Mn2AlSb (P2_1, no. 4) was studied in DFT-PBE, where its mean distance d_avg of the 7 nearest atoms from the Sb site equals 2.665 Å.